DFT results

crystal  symmetry  system  theory  remark  result
Ca3GaO  Pm-3m, no. 221  Ga-site Si, 1 in 7  PET-OMAD-S (machine-learned potential)  -  substitution energy -0.5 eV
Ag4Cu3Al  R3m, no. 160  -  r²SCAN  -  volume 15 Å³/atom
Sr3ZnPtO6  R-3c  Mg substituting for Zn, 1 in 4  r²SCAN  -  substitution energy -2.7 eV
Hf2Zr3N4  P-3m1  (10-11) surface, 8.2 Å film  r²SCAN  -  computed band gap 0.0 eV
Cd2SeTe  P4/nmm, no. 129  (100) surface, 8.3 Å film  SCAN+rVV10  -  electron affinity 3.8 eV
In3BN4  P63mc, no. 186  -  PET-OMAD-S (machine-learned potential)  -  shear modulus (Hill average) 74.84 GPa; Young's modulus (Hill average) 195.0 GPa; elastic constant C11 260.5 GPa; elastic constant C12 125.4 GPa; elastic constant C13 94.26 GPa; elastic constant C33 334.9 GPa
BaPdS6  P-1, no. 2  -  GGA-PBEsol  -  volume 28 Å³/atom
rock-salt ZrC  -  Zr-site Co, 1 in 16  HSE  doubtful: it includes the strain energy of another functional's geometry  substitution energy 6.2 eV